Simulation summary

Task: estimate the r²SCAN-D4//ωB97X-D3(BJ) result for the gas-phase silylation SiH2I2 + Si2H6 → SiH3SiH2I + SiH3I (remark: not checked against measurements).
Answer: activation enthalpy at 298 K (from separated reactants, singlet path) 201.3 kJ/mol

Task: estimate the ωB97M-V//PBE0-D3(BJ) result for the gas-phase reaction Ca(OEt)2 → Ca(OH)(OEt) + C2H4 (remark: not checked against measurements).
Answer: activation enthalpy at 298 K (one step) 261.2 kJ/mol, Gibbs energy of activation at 298 K and 1 bar (one step) 260 kJ/mol, Gibbs energy of activation at 500 K and 1 bar (one step) 260 kJ/mol and Gibbs energy of activation at 700 K and 1 bar (one step) 260 kJ/mol